DFT results

With r2SCAN+U, we obtain for Li<sub>2</sub>FeWO<sub>6</sub> (P1) an atomic volume of 9.8 A^3/atom. With r2SCAN meta-GGA, we obtain for niobium indium carbide (R3m) a carbon 2p occupation number per atom of 3.1 and an occupied C 2p band centre relative to E<sub>F</sub> of -4.71 eV. With r2SCAN meta-GGA, we obtain for MnPd3Al2 (P4/mmm) a magnetization M of 0.00 μB per atom. With r2SCAN meta-GGA, we obtain for ScHf<sub>3</sub>Pt<sub>4</sub> (Pm) a DOS(E<sub>F</sub>) of 0.74 per eV per atom. With r2SCAN meta-GGA, we obtain for the 193Ir Mössbauer parameters of Y<sub>5</sub>Ir<sub>4</sub>Pd (P4/mmm) an average Mössbauer isomer shift (IS) referenced to iridium metal of 1.45 mm/s. Calculations on Mn3Si (Pmmn) with r2SCAN meta-GGA yield a magnetization M of 0.51 μB per atom. Calculations on InCmBr<sub>6</sub> (C2) with r2SCAN+rVV10 yield a ΔE<sub>f</sub> of -1.49 eV/atom. Calculations on Ti<sub>5</sub>S<sub>8</sub> (C2/m) with HSE06 hybrid DFT yield a calculated electronic band gap of 0.19 eV. Calculations on PdAl (R-3) with r2SCAN meta-GGA yield a ΔE<sub>f</sub> of -0.92 eV/atom. Experiment gives PdAl (phase not stated) a formation enthalpy of -180 kJ/mol, or -0.95 eV/atom. With HSE06 hybrid DFT, we obtain for Tl<sub>2</sub>Pb(SeO<sub>4</sub>)<sub>2</sub> (R-3m) a calculated minimum direct band gap of 5.06 eV, a calculated band-gap energy (incl. SOC) of 4.59 eV and a calculated lowest direct energy gap with spin–orbit effects of 4.81 eV. Calculations on Hg<sub>2</sub>In<sub>2</sub>ZrCl<sub>6</sub> (C2/m) with r2SCAN+rVV10 yield an E above hull of 69 meV atom⁻¹, an E<sub>coh</sub> of 3.19 eV/atom, a crystal density of 4.86 g/cm3 and a heat of formation with spin-orbit effects included of -1.302 eV/atom. With r2SCAN meta-GGA, we obtain for CsUVO6 (P21/c) a G-modulus of 21.3 GPa, a Young's modulus E of 54.2 GPa, a Poisson's ratio of 0.27, a crystal density of 5.42 g/cm3, an incompressibility K of 31.9 GPa and a universal anisotropy index (5G_V/G<sub>R</sub> + K<sub>V</sub>/K<sub>R</sub> − 6) of 2.2. Experimentally, it has a density of 5.51 g/cm³ (margaritasite).